r2SCAN+rVV10 gives the etch step (*O)SiCl3 + HCl(g) → *OH + SiCl4(g) (HCl breaking the last Si-O back bond; once the site has reacted with 2 HCl) on amorphous SiO2 with 4.1 OH per nm² (at the Si that starts bonded to O at 1.61, Cl at 2.01, Cl at 2.03 and Cl at 2.04 Å, whose 1.61 Å bond breaks, 1.45 nm² cell) (remark: one patch of a glass that a learned potential made; one site of one small amorphous model; the surface is metastable, as it has a lower form) a theoretical band gap of the thin slab before the reaction step, including surface states of 6.41 eV and a theoretical gap between the highest occupied and lowest unoccupied levels of the thin slab, surface states included, after the step and loss of any gaseous product of 6.45 eV.